r2SCAN gives SrY4S6 [Cmcm] a CIELAB lightness L* of 45, an a* coordinate in CIELAB color space of 16, a CIE 1976 b* coordinate of 3 and a chroma C* of 17.
HSE06 gives Rb2Cu2USe4 [C2/m] a theoretical E_g of 1.73 eV.